[r²SCAN+U] monoclinic CoCu2B2O6 (P2_1/c): mean Bader basin volume (Cu) = 9.8 Å³, mean Bader basin volume (Co) = 9.5 Å³, mean Bader basin volume (B) = 1.5 Å³, mean Bader basin volume (O) = 12.9 Å³
[HSE06] BaCu(SeO3)2 (C2/c): sizes of the largest moments within atomic spheres (Cu) = 0.73 μB
[r²SCAN+rVV10] monoclinic La6Ge2BiSe3 (C2/m): states at Fermi level with spin-orbit coupling = 0.23 per eV per atom
[HSE06] cubic GaLa3I3 (I4_132): theoretical band gap with spin-orbit coupling = 0.00 eV
[r2SCAN] tetragonal CuRh9Mn2 (P4/mmm): net magnetic moment = 0.00 μB/atom
[r2SCAN] tetragonal AlPt4Mg2Si3 (P-4m2): colour CIELAB (L*) = 78, colour CIELAB (a*) = -2, colour CIELAB (b*) = 3, colour CIELAB (C*) = 4
[r²SCAN+rVV10] MgAu2HF11 (P21/c): electrons per atom (filled shells, Au 5d) = 8.2, band centre from the valence band top (filled shells, Au 5d) = -3.73 eV, electrons per atom (filled shells, H 1s) = 0.3, band centre from the valence band top (filled shells, H 1s) = -6.75 eV, electrons per atom (filled shells, F 2p) = 5.6, band centre from the valence band top (filled shells, F 2p) = -2.61 eV
[r²SCAN+U] monoclinic PuPtPb2O6 (C2/m): field gradient Vzz (Pb) = -16.1 ×10²¹ V/m², field gradient's asymmetry (Pb) = 0.29
[r2SCAN] monoclinic Gd2Si4CN6 (P2_1/c): electrons per atom (filled shells, C 2p) = 3.8, band centre from the valence band top (filled shells, C 2p) = -3.00 eV, electrons per atom (filled shells, N 2p) = 4.4, band centre from the valence band top (filled shells, N 2p) = -2.75 eV
[r2SCAN] hexagonal GaSrAsO (P6_3mc): electron density of states mass = 0.21 m_e, effective density of conduction states at 300 K = 2.5e+18 per cm³, distance to the next conduction band = 0.01 eV, hole mass = 0.55 m_e, hole density of states mass = 1.2 m_e, effective density of valence states at 300 K = 3.3e+19 per cm³
[r²SCAN+rVV10] tetragonal SeO2 (selenium dioxide) (P4_2/mbc): shear modulus = 14.6 GPa, Young's modulus = 38.0 GPa, Poisson ratio = 0.30, density = 4.24 g/cm³, hydrostatic bulk modulus = 28.5 GPa, universal anisotropy index = 4.0; vs measured: density 4.161 g/cm³ (downeyite, X-ray)
[r2SCAN] hexagonal Ni3MgSi2 (P6_3/mmc): interband ε2 (3 eV) = 11, interband ε2 (5 eV) = 7.7